Computed values

According to r²SCAN, BaYPt in #129 has a CIELAB lightness L* of 68, a CIELAB a* of 8, a CIELAB b* (+ yellow, − blue) of 0.00 and a CIELAB chroma of 8.